DFT results

According to DFT (PBEsol), Ag₅Cu (#38) has an electronic density of states near the Fermi level (within about 0.4 eV) of 0.288 states/eV per atom. According to r2SCAN meta-GGA, a Si substitutional on Al (Si_Al) (site 1 of 3) in Ag₄Al₃ (#107) (1/15 substitution) has a substitution energy E_sub of 0.72 eV. At the MACE-MPA-0+D3(BJ) (machine-learned potential) level, NiF₃ (#148) shows a cell volume per atom of 11.8 Å³/atom. According to optB88-vdW, KFeAgF₆ (#5) (remark: doubtful) has an effective mass of electrons of 6.57 m₀. At the rVV10 level, a sheet of CaOCl (C2/m) (1 layer) shows a harmonic average of the effective mass of holes over crystal directions of 1.712 m₀. At the MS-B86bl level, a neutral Cu-on-Zr antisite (site 2 of 2) in ZrCuGa (Imm2) (24-atom cell, from the pure elements) (remark: doubtful: it includes the strain energy of another functional's geometry) shows a formation energy E_f of 2.24 eV. At the HSE06 hybrid DFT level, V₄GaGe (#123) shows an electronic density of states near the Fermi level (within about 0.4 eV) of 0.433 states/eV per atom. At the r²SCAN+rVV10 level, a Fe substitutional on Mo (Fe_Mo) (next to 6 S) in ordered W₀.₂₅Mo₀.₇₅S₁.₅Te₀.₅ (#187) (1/9 substitution) shows a cell parameter a of 3.261 Å, a c-axis lattice parameter of 25.66 Å, an average distance from the impurity site to the 6 nearest atoms of 2.456 Å and a relative change in mean atomic volume of -0.177 %. According to r2SCAN meta-GGA, a Co substitutional on Pt (Co_Pt) (11-fold site) in MnPt₅P (#123) (1/20 substitution) has a cell parameter a of 3.907 Å, a c-axis lattice parameter of 6.886 Å, an average distance from the impurity site to the 2 nearest atoms of 2.380 Å and a relative change in mean atomic volume of -0.793 %. According to HSE06 hybrid DFT, a (110)-oriented surface of YSc₂In₂N₅ (#139) (d_slab = 9.3 Å) has an electron affinity (EA) of 3.09 eV. According to r2SCAN meta-GGA, a Cu substitutional on Zr (Cu_Zr) (4-fold site) in Zr₃GeO₈ (#121) (1/12 substitution) (remark: doubtful: the cell isn't fully relaxed) has a calculated maximum gap around the Fermi energy of 3.207 eV and a calculated energy of the lowest unoccupied state relative to the highest occupied state of 0.870 eV. At the rVV10 level, TiSnTaS₆ (#8) shows a cell volume per atom of 21.5 Å³/atom.